{"formula": "amorphous Si36H35N29 at 2.274 g/cm³", "xc": "r²SCAN+rVV10", "remark": "a learned potential made the glass", "harmonic heat capacity (100 K) [J/(g K)]": 0.234, "harmonic heat capacity (150 K) [J/(g K)]": 0.399, "harmonic heat capacity (200 K) [J/(g K)]": 0.557, "harmonic heat capacity (250 K) [J/(g K)]": 0.703, "harmonic heat capacity (300 K) [J/(g K)]": 0.832, "harmonic heat capacity (400 K) [J/(g K)]": 1.03}
{"formula": "silicon zirconium oxide glass (Zr/(Si+Zr) = 0.22)", "xc": "r²SCAN+rVV10", "remark": "a learned potential made the glass", "harmonic heat capacity (500 K) [J/(g K)]": 0.813, "harmonic heat capacity (600 K) [J/(g K)]": 0.862}
{"formula": "Si₀.₇₅K₀.₂₅Ox glass", "xc": "r²SCAN+rVV10", "remark": "a learned potential made the glass; the cells have voids", "harmonic heat capacity (500 K) [J/(g K)]": 0.928, "harmonic heat capacity (600 K) [J/(g K)]": 0.983}
{"formula": "amorphous B50Si50 oxynitride with 30% N", "xc": "r²SCAN+rVV10", "remark": "a learned potential made the glass; the cells have voids", "harmonic heat capacity (500 K) [J/(g K)]": 1.08, "harmonic heat capacity (600 K) [J/(g K)]": 1.16}
{"formula": "non-crystalline Al–Y–Ni (75 at.% Al, 13.3 at.% Y and 11.7 at.% Ni)", "xc": "r²SCAN", "remark": "a learned potential made the glass", "harmonic heat capacity (500 K) [J/(g K)]": 0.618, "harmonic heat capacity (600 K) [J/(g K)]": 0.625}
{"formula": "Ge–As–Te glass (31 at.% Ge, 32 at.% As and 37 at.% Te)", "xc": "r²SCAN+rVV10", "remark": "a learned potential made the glass", "harmonic heat capacity (100 K) [J/(g K)]": 0.194, "harmonic heat capacity (150 K) [J/(g K)]": 0.227, "harmonic heat capacity (200 K) [J/(g K)]": 0.243, "harmonic heat capacity (250 K) [J/(g K)]": 0.251, "harmonic heat capacity (300 K) [J/(g K)]": 0.255, "harmonic heat capacity (400 K) [J/(g K)]": 0.260}
{"formula": "Sb–Se glass (53 at.% Sb and 47 at.% Se)", "xc": "r²SCAN+rVV10", "remark": "a learned potential made the glass", "harmonic heat capacity (500 K) [J/(g K)]": 0.243, "harmonic heat capacity (600 K) [J/(g K)]": 0.243}
{"formula": "niobium tantalum oxide glass (Ta/(Nb+Ta) = 0.17)", "xc": "r²SCAN+rVV10", "remark": "a learned potential made the glass", "harmonic heat capacity (100 K) [J/(g K)]": 0.186, "harmonic heat capacity (150 K) [J/(g K)]": 0.277, "harmonic heat capacity (200 K) [J/(g K)]": 0.347, "harmonic heat capacity (250 K) [J/(g K)]": 0.399, "harmonic heat capacity (300 K) [J/(g K)]": 0.438, "harmonic heat capacity (400 K) [J/(g K)]": 0.489}
{"formula": "amorphous Ba50Hf27Ta23 oxide", "xc": "r²SCAN+rVV10", "remark": "a learned potential made the glass", "harmonic heat capacity (100 K) [J/(g K)]": 0.150, "harmonic heat capacity (150 K) [J/(g K)]": 0.201, "harmonic heat capacity (200 K) [J/(g K)]": 0.238, "harmonic heat capacity (250 K) [J/(g K)]": 0.265, "harmonic heat capacity (300 K) [J/(g K)]": 0.284, "harmonic heat capacity (400 K) [J/(g K)]": 0.309}
{"formula": "amorphous Si54Mg29La11K6 oxide", "xc": "r²SCAN+rVV10", "remark": "a learned potential made the glass", "harmonic heat capacity (100 K) [J/(g K)]": 0.254, "harmonic heat capacity (150 K) [J/(g K)]": 0.388, "harmonic heat capacity (200 K) [J/(g K)]": 0.496, "harmonic heat capacity (250 K) [J/(g K)]": 0.581, "harmonic heat capacity (300 K) [J/(g K)]": 0.650, "harmonic heat capacity (400 K) [J/(g K)]": 0.749}
{"formula": "amorphous Zr89Ta11 oxide", "xc": "r²SCAN+rVV10", "remark": "a learned potential made the glass", "harmonic heat capacity (100 K) [J/(g K)]": 0.165, "harmonic heat capacity (150 K) [J/(g K)]": 0.260, "harmonic heat capacity (200 K) [J/(g K)]": 0.335, "harmonic heat capacity (250 K) [J/(g K)]": 0.390, "harmonic heat capacity (300 K) [J/(g K)]": 0.429, "harmonic heat capacity (400 K) [J/(g K)]": 0.479}
{"formula": "Ge–Si–Sb–Te glass (47 at.% Ge, 13 at.% Si, 9 at.% Sb and 31 at.% Te)", "xc": "r²SCAN+rVV10", "remark": "a learned potential made the glass", "harmonic heat capacity (500 K) [J/(g K)]": 0.276, "harmonic heat capacity (600 K) [J/(g K)]": 0.278}
{"formula": "amorphous Si64C26O10 at 2.358 g/cm³", "xc": "r²SCAN+rVV10", "remark": "a learned potential made the glass", "harmonic heat capacity (100 K) [J/(g K)]": 0.244, "harmonic heat capacity (150 K) [J/(g K)]": 0.418, "harmonic heat capacity (200 K) [J/(g K)]": 0.560, "harmonic heat capacity (250 K) [J/(g K)]": 0.669, "harmonic heat capacity (300 K) [J/(g K)]": 0.754, "harmonic heat capacity (400 K) [J/(g K)]": 0.868}
{"formula": "Ge–As–Te glass (14 at.% Ge, 8 at.% As and 78 at.% Te)", "xc": "r²SCAN+rVV10", "remark": "a learned potential made the glass", "harmonic heat capacity (500 K) [J/(g K)]": 0.213, "harmonic heat capacity (600 K) [J/(g K)]": 0.214}
{"formula": "amorphous Sb17Se73S10", "xc": "r²SCAN+rVV10", "remark": "a learned potential made the glass", "harmonic heat capacity (500 K) [J/(g K)]": 0.300, "harmonic heat capacity (600 K) [J/(g K)]": 0.302}
{"formula": "Si₀.₅₃B₀.₃₆Zr₀.₁₁Ox glass", "xc": "r²SCAN+rVV10", "remark": "a learned potential made the glass; the cells have voids", "harmonic heat capacity (500 K) [J/(g K)]": 0.928, "harmonic heat capacity (600 K) [J/(g K)]": 0.994}